DFT results

Within r2SCAN, rhombohedral FeAlGe2 in R-3m is found to have a formation energy per atom of -0.02 eV atom⁻¹.
Within r2SCAN+rVV10, monoclinic Hf3P4 in C2/m is found to have a D_calc of 8.86 g/cc, an energy relative to competing phases of 261 meV atom⁻¹, an atomization energy per atom of 5.91 eV atom⁻¹ and a DOS at the Fermi level of 0.39 per eV per atom.